First-principles data

- Si5H10N2Te2 in C2/c, No. 15, at 6 GPa: r2SCAN+rVV10 volume per atom 11.8 Å³ per atom
- Sc2Al3BN6 in R3, No. 146, +3% biaxial strain in the (0001) plane: SOGGA volume per atom 10.7 Å³ per atom